DFT results

compound	space group	theory	elastic stiffness C44 [GPa]	elastic stiffness C55 [GPa]	elastic stiffness C66 [GPa]	elastic stiffness C15 [GPa]	elastic stiffness C25 [GPa]	elastic stiffness C35 [GPa]
CsMnPO<sub>3</sub>F<sub>3</sub>	P2<sub>1</sub>	r2SCAN+U	21.1	15.5	21.2	6.2	3.3	5.9